Compound, Theory, Remark, B interstitial migration barrier along [11̄0] [eV], B interstitial migration barrier along [111̄] [eV]
boron diffusing along a symmetric Σ3 (112)[11̄0] tilt boundary in FCC rhodium, GGA-PBEsol, the same calculation in r2SCAN missed its lab check, 1.18, 2.89